DFT results

Ca-Ni-Cu compound Ca₂NiCu (R3m, No. 160)
functional: WC
remark: without LO-TO splitting
ω_max(Γ): 259 cm^-1